Crystal  Space group  Functional  Remark  Energy of formation [eV/atom]
La2CrFeO6  Fm-3m  DFT (PBE)  not the ground state  -2.48
LaGaGe  P-6m2, no. 187  DFT (PBEsol)  -  -0.77